Computed values

tetrahydrofuran adsorbed on α-cristobalite SiO2(101) with 4.9 single silanols per nm², non-dissociative adsorption, θ = 0.61 nm⁻²
functional: r2SCAN+rVV10
shortest H-bond distance r(H···O), surface-donated: 1.57 Å
largest Δd(C-O) on adsorption: 0.021 Å

SiPh(OMe)3 adsorbed on β-Si3N4(0001) with 6.0 F and 6.0 NH per nm², non-dissociative adsorption, θ = 0.67 nm⁻²
functional: r2SCAN+rVV10
d_min(H···O) for N-H···O hydrogen bonds donated by the surface: 2.00 Å
largest Δd(C-O) on adsorption: 0.014 Å
largest Δd(Si-O) on adsorption: 0.010 Å

adsorbed H2O on the O-terminated TiN(111) surface, where O fully occupies the next N layer and every third O carries one H, non-dissociative adsorption, θ = 1.08 nm⁻²
functional: r2SCAN+rVV10
remark: an idealized termination
shortest H-bond distance r(H···O), surface-donated: 1.70 Å
largest Δd(O-H) on adsorption: 0.012 Å

SiH(NMe2)3 adsorbed on hydroxylated wurtzite ZnO(10-10), with 3.0 terminal OH, 3.0 bridging OH and 3.0 H2O per nm², non-dissociative adsorption, θ = 0.75 nm⁻²
functional: r2SCAN+rVV10
d_min(H···N) for O-H···N hydrogen bonds donated by the surface: 1.87 Å
largest Δd(Si-N) on adsorption: 0.028 Å
largest Δd(C-N) on adsorption: 0.016 Å

1-methoxy-2-methyl-2-propanol adsorbed on hydroxylated α-Al2O3(0001), with 15.3 bridging OH per nm², coverage 0.73 per nm², intact
functional: r2SCAN+rVV10
shortest hydrogen bond (O-H···O), adsorbate H to acceptor: 1.69 Å
largest Δd(O-H) on adsorption: 0.026 Å
largest Δd(C-O) on adsorption: 0.011 Å

AlN(0001) with NH2 on three of every four top Al atoms and NH3 on the fourth, with adsorbed N2H4, non-dissociative adsorption, θ = 1.00 nm⁻²
functional: r2SCAN+rVV10
remark: the slab has an unscreened polarization field
shortest hydrogen bond (N-H···N), adsorbate H to acceptor: 2.33 Å
largest Δd(N-H) on adsorption: 0.005 Å
maximum change in N–N bond length upon adsorption: 0.000 Å

SiBr4 on Si(100)(2×1) with a single OH and a single H on each dimer, the OH groups aligned on one side of the row, non-dissociative adsorption, θ = 0.85 nm⁻²
functional: r2SCAN+rVV10
d_min(H···Br) for O-H···Br hydrogen bonds donated by the surface: 2.71 Å
largest Δd(Br-Si) on adsorption: 0.014 Å